Compound  Space group  System  Method  Remark  Result
PbSrTe₂  R3̄m, No. 166  -  PBEsol  -  E_form -1.03 eV/atom
Sn₄Cd₃ZnBa₄  Imm2, No. 44  -  HSE06  -  volume 33.9 A^3/atom
PtSrBaCl  P2₁/m, No. 11  -  optB88-vdW  -  electronic density of states near the Fermi level (within about 0.2 eV) 0.394 states/eV per atom
Al₂RbKSe₄  Pm, No. 6  on the lattice of KRbAl2S4  PBEsol  without LO-TO splitting  highest optical phonon frequency at Γ 474 1/cm